DFT results

When C15 LuRh₂ in Fd3̄m, no. 227 is calculated with r2SCAN+rVV10, the average DOS within approximately ±0.4 eV of the Fermi level is 0.666 states/eV per atom.
We ran PET-OMat-S (machine-learned potential) on a (110) slab of RuPt in P4/mmm, no. 123 (film 9.5 angstroms in thickness) and found that its surface energy γ is 2.4 J m⁻².
When lead disulfide in Pa3̄, no. 205 is calculated with HSE12, the calculated energy gap is 1.7 eV.
When thallous carbonate in C2/m, no. 12 is calculated with DFT-PBEsol, the calculated maximum bandgap in the neighbourhood of the Fermi energy is 2.781 eV and the calculated E_LUMO − E_HOMO is 2.781 eV.
When In₃Ga₂ScN₆ in Pmm2, no. 25 is calculated with DFT-PBEsol, the V/N is 14 Å^3/atom.
We ran PET-MAD-S 1.6 (machine-learned potential) on Sc at the Zr position in ZrTiPd in P4/nmm, no. 129 (1/8 substitution) and found that its energy of substitution is -0.1 eV.
When Ru₂Ge in Pnma, no. 62 is calculated with PET-OMat-S (machine-learned potential), the bulk modulus B0 is 226 GPa.
When a (010) slab of Ti₂N₂O in Cmc2₁, no. 36 (film 12.0 angstroms in thickness) is calculated with hybrid DFT (HSE06), the CBM depth below vacuum is 2.2 eV.
We ran DFT (r2SCAN) on Ni3InBi in P-6m2 and found that its E_form is 0.1 eV per atom.
When Y₄GaAu₃ in Cm, no. 8 is calculated with hybrid DFT (HSE06), the calculated energy gap is 0.0 eV.
When a neutral Sr vacancy (site 2 of 2) in BaSr2Cu in R3m (28-atom cell, from the pure elements) is calculated with DFT-PBEsol, the ΔEf is 0.7 eV.
When a (100) slab of Ag₃AsSe₄ in Pmn2₁, no. 31 (film 11.9 angstroms in thickness) is calculated with DFT (LDA) (remark: doubtful: it includes the strain energy of another functional's geometry), the surface energy γ is 0.3 J m⁻².
When Au at the Sn position in RuSn₂ in I4/mcm, no. 140 (1/16 substitution) is calculated with DFT (r2SCAN), the lattice constant a is 6.353 Å, the length of lattice vector c is 5.792 Å, the ⟨dNN⟩ (dopant site, 15-fold coordination) is 3.214 Å and the volumetric strain based on volume per atom is -0.517 %.
We ran hybrid DFT (HSE06) on Ag2HgSI2 in Cmc21 and found that its CBM effective mass is 0.27 m₀.
We ran DFT-PBEsol on InAl4As3Sb2 in Cm and found that its direction-averaged hole mass mh (harmonic mean) is 0.167 m₀, its shear modulus (VRH average) is 32.09 GPa, its VRH-averaged elastic modulus E is 81.83 GPa, its Poisson's ratio (Voigt–Reuss–Hill average) is 0.275 and its hardness (Vickers, empirical estimate) is 4.846 GPa.
We ran hybrid DFT (HSE06) on a (110) slab of Au₁₃Cu₂ in P1̄, no. 2 (film 7.9 angstroms in thickness) and found that its average DOS within approximately ±0.2 eV of the Fermi level is 0.224 states/eV per atom.